Calculated properties

- 2×1-reconstructed clean Ge(001), reaction SiH3CH3(g) → SiH2CH3* + H* (dissociative adsorption; SiH2CH3 goes to the Sn atom and H to the Ge atom) at neighbouring atoms of two dimers in one row (bare Ge and bare Sn), in-plane supercell area 2.56 nm²: r²SCAN+rVV10 (remark: not checked against measurements) energy of adsorption before reaction, with negative values for bound states -0.49 eV, reaction energy with the separated reactants as the zero of energy, to the product -1.06 eV
- gaseous Ti(OMe)4(NHMe2): PBE0-D3(BJ) molecular dipole moment 1.22 D, energy of the highest-lying occupied molecular orbital -7.15 eV, calculated energy difference between the LUMO and the HOMO 6.39 eV, zero-point correction 688.2 kJ mol⁻¹, standard molar entropy at 298 K 613 J/(mol K), harmonic frequency of the mode with the highest IR intensity 1149 cm⁻¹
- hydroxylated (-111)-oriented monoclinic ZrO2 with 4.5 bridging OH nm⁻², plus 6.0 adsorbed HCl nm⁻², removal of one surface atom as H2O(g), 1.33 nm² slab cell: RPBE//r²SCAN+rVV10 (remark: not checked against measurements; a rebuilt layer, which a real surface needn't reach; an upper bound) removal energy of the most easily removed site found, with surface species providing any ligands 0.39 eV
- bare Pd(111), surface Pd atom (bonded to 9 Pd; level with the surface's top heavy atom; one of 16 alike): RPBE ΔSCF on r²SCAN+rVV10 geometries Pd 3d5/2 binding energy (referenced to the Fermi level, calibrated to one measured line) 334.80 eV, EB(Pd 3d5/2) − EB(substrate Pd 3d5/2) -0.28 eV
- the reaction IrF6(g) + 3 SiH(CH3)3(g) → Ir(s) + 3 SiF(CH3)3(g) + 3 HF(g): rev-vdW-DF2 (remark: this method missed its lab check, putting depositions too far uphill) reaction energy (electronic) -10.15 eV, ΔG_rxn (200 °C, each gas at 1 bar) -11.35 eV, ΔG_rxn (300 °C, each gas at 1 bar) -11.63 eV, ΔG_rxn (400 °C, each gas at 1 bar) -11.91 eV
- polar orthorhombic (Pca21) Hf0.5Zr0.5O2 with Ti on 6.25% of the cation sites, stress-free, one quasi-random Hf15Zr15Ti2O64 cell: HSE06 on r²SCAN+rVV10 geometries (remark: not checked against measurements) calculated band gap (counting any defect levels) 4.7 eV
- the reaction iPr-dad* → CH3CH(CH3)NCHCHNC(CH3)CH3* + H* on Ni/Si-terminated NiSi(111), iPr-dad: 1,4-diisopropyl-1,4-diazabutadiene: harmonic transition-state theory on RPBE//rev-vdW-DF2 log10 of the reactive sticking coefficient at 300 °C -6.8
- low quartz (SiO2), Al-Cu pair (Al(Si)–Cu(i)), charge +1, spin 1/2, about C1 symmetry, nucleus: Cu with 3 O at 1.86 to 1.99 Å, part of the defect and with the most spin: r²SCAN on HSE06 geometries (remark: transition-metal guests' couplings missed their lab check; much of the isotropic part may be the PAW potential's error; the orbital term is left out, and may be large) A_iso(⁶³Cu) -28.1 MHz
- a-In-Ga-O (cation ratio In:Ga = 1:1), In atom (bonded to 6 O; 2.75 Å from the defect) at an O vacancy (charge 0; the missing O was bonded to 3 In and 1 Ga; nearest metals Ga at 1.7 Å, In at 2.0 Å, In at 2.5 Å, In at 2.7 Å and In at 3.2 Å): r²SCAN (remark: not checked against measurements; a learned potential made the glass; it may ionize in a larger cell; with the core hole its sign may differ) In 1s BE shift (initial state only) vs. mean In BE of the defect-free film -0.22 eV, initial-state contribution to the In 1s binding energy shift, referenced to the same atom with no defect present -0.02 eV
- conversion of SiI* to I* + Si* on a δ-Ni2Si(100) slab terminated by its Ni layer (bulk axes b < a < c): harmonic transition-state theory on rev-vdW-DF2 (remark: this method missed its lab check on barriers; the surface itself rearranges) log10 of the reverse rate constant in s⁻¹ at 300 °C, per site at unit coverages 6.4
- hydrogenated amorphous silicon carbonitride (SiCN:H) with 39% H (modelled as Si36N22C28H54), reaction Si-N + H2S → Si-SH + H-N of one molecule with one Si-N bond, mean over 3 typical bonds: r²SCAN on r²SCAN+rVV10 geometries (remark: barely checked against measurements; the glass is a bond-switching model; probably about 0.2 eV too low, to judge by coupled cluster on molecules; many such bonds gave no path; at some sites the attacked bond doesn't fully break) activation energy relative to the molecule's lowest-energy state next to the bond 1.75 eV
- the aqueous equilibrium [Ga(NH3)(H2O)5]³⁺ + NH3 ⇌ [Ga(NH3)2(H2O)4]³⁺ + H2O: r²SCAN-D4/SMD//B3LYP-D4 with no outer waters (remark: the same calculation in ωB97M-V/SMD missed its lab check; the method's mean absolute error on like measurements is 8.8 log units) binding constant expressed as log10 K at 25 °C 7.6